[r2SCAN meta-GGA] monoclinic HfO2 in P21/c, interstitial Au, charge +1: Bader charge of O (one atom 4.5 Å from the defect's centre) = -1.34 e